Simulation summary

## monoclinic Co4V3TiGe4 (Pm)
HSE06 hybrid DFT results
DOS within ~0.4 eV of EF: 0.381 states/eV per atom